## Rh3GeBi2(100) slab [Cmc2_1, No. 36], 5.8 Å slab
MACE-MPA-0 (machine-learned potential) results
specific surface energy: 0.59 J m⁻²

## HfPtPd2(100) slab [I4/mmm, No. 139], 9.9 Å slab
rev-vdW-DF2 results
remark: doubtful: it includes the strain energy of another functional's geometry
specific surface energy: 2.27 J m⁻²

## ordered TlBr0.8I0.2(100) slab [C2/m, No. 12], 20.3 Å slab
HSE results
specific surface energy: 0.14 J m⁻²

## HfZr2Zn3(110) slab [P4/mmm, No. 123], 7.0 Å slab
GGA-PBEsol results
specific surface energy: 1.90 J m⁻²

## SrRh2As2 [I4/mmm], (101) surface, 11.4 Å film
HISS results
remark: doubtful: it includes the strain energy of another functional's geometry
specific surface energy: 0.77 J m⁻²

## Ti4WGe3(101) slab [I4/mcm, No. 140], 6.8 Å slab
r²SCAN results
specific surface energy: 2.01 J m⁻²

## Rh2Co(10-10) slab [P-3m1, No. 164], 4.6 Å slab
r2SCAN+rVV10 results
specific surface energy: 2.77 J m⁻²

## ZnMoN2(11-20) slab [P6_3mc, No. 186], 7.2 Å slab
optB88-vdW results
remark: doubtful: it includes the strain energy of another functional's geometry
specific surface energy: 2.70 J m⁻²

## MnPdGa2(110) slab [P4/mmm, No. 123], 7.9 Å slab
GGA-PBEsol results
specific surface energy: 1.45 J m⁻²

## La2AgP2O(110) slab [C2/m, No. 12], 12.1 Å slab
r2SCAN+D3(BJ) results
specific surface energy: 1.35 J m⁻²

## CoPt3(100) slab [I4/mmm, No. 139], 3.8 Å slab
BEEF-vdW results
remark: doubtful: it includes the strain energy of another functional's geometry
specific surface energy: 1.96 J m⁻²

## ordered LaGa0.8Al0.2(110) slab [P4/mmm, No. 123], 10.5 Å slab
r²SCAN results
specific surface energy: 0.89 J m⁻²

## Ta3IrRh2 [P4/mmm], (101) surface, 11.0 Å film
PET-MAD-S 1.6 (machine-learned potential) results
specific surface energy: 2.81 J m⁻²

## ZrAgZn2 [Fm-3m], (110) surface, 11.3 Å film
LDA (VWN) results
remark: doubtful: it includes the strain energy of another functional's geometry
specific surface energy: 1.68 J m⁻²

## La2AgCu(100) slab [Pmn2_1, No. 31], 9.4 Å slab
HSE results
remark: doubtful: it includes the strain energy of another functional's geometry
specific surface energy: 0.92 J m⁻²

## WRu5(10-10) slab [P-62m, No. 189], 12.2 Å slab
HSE results
remark: doubtful: it includes the strain energy of another functional's geometry
specific surface energy: 3.57 J m⁻²

## V6Mo(11-20) slab [R-3, No. 148], 16.7 Å slab
r2SCAN+SOC results
specific surface energy: 3.08 J m⁻²

## Sr2Ni3(10-10) slab [P-3m1, No. 164], 10.5 Å slab
r2SCAN+rVV10 results
remark: doubtful: the cells may be in different spin or electronic states, so their differences needn't come from the stated change
specific surface energy: 1.31 J m⁻²

## Ba2AuP(11-20) slab [R3m, No. 160], 4.6 Å slab
SevenNet-0 (machine-learned potential) results
specific surface energy: 0.49 J m⁻²

## Fe4Co3Pd [I41/amd], (110) surface, 10.2 Å film
r²SCAN results
specific surface energy: 2.21 J m⁻²

## CsBeF3(001) slab [P2_12_12_1, No. 19], 12.9 Å slab
r²SCAN results
remark: doubtful: it includes the strain energy of another functional's geometry
specific surface energy: 0.11 J m⁻²

## CaLa2Pt2 [P4/mbm], (100) surface, 4.0 Å film
r²SCAN results
specific surface energy: 0.98 J m⁻²

## Fe3Al2(010) slab [Fdd2, No. 43], 9.2 Å slab
HISS results
remark: doubtful: it includes the strain energy of another functional's geometry
specific surface energy: 1.82 J m⁻²

## Y4HfN5(110) slab [I4/m, No. 87], 21.3 Å slab
GGA-PBEsol results
specific surface energy: 1.84 J m⁻²

## Nb3Cr(110) slab [Fm-3m, No. 225], 4.5 Å slab
GGA-PBEsol results
specific surface energy: 2.40 J m⁻²

## PdFeOTe(100) slab [P4/nmm, No. 129], 5.8 Å slab
LDA+SOC results
remark: doubtful: it includes the strain energy of another functional's geometry
specific surface energy: 1.01 J m⁻²

## Co2PdNi [P-6m2], (11-20) surface, 5.1 Å film
vdW-DF2 results
remark: doubtful: it includes the strain energy of another functional's geometry
specific surface energy: 1.46 J m⁻²

## ordered Sb2Se1.5Te1.5(010) slab [Immm, No. 71], 9.1 Å slab
PET-OMAD-S (machine-learned potential) results
specific surface energy: 0.17 J m⁻²

## cesium diiodobromide (CsI2Br) [Pnma, No. 62], (001)-oriented surface, 14.5 Å slab
TM results
remark: doubtful: it includes the strain energy of another functional's geometry
specific surface energy: 0.13 J m⁻²

## Rb2YScS4(11-20) slab [P-3m1, No. 164], 9.8 Å slab
GGA-PBEsol results
specific surface energy: 0.60 J m⁻²

## Ti4IrAu(110) slab [P4/mmm, No. 123], 6.4 Å slab
r2SCAN+SOC results
remark: doubtful: it includes the strain energy of another functional's geometry
specific surface energy: 2.14 J m⁻²

## ordered SrMg0.5Zn0.5(110) slab [Fm-3m, No. 225], 5.6 Å slab
HSE results
remark: doubtful: it includes the strain energy of another functional's geometry
specific surface energy: 0.46 J m⁻²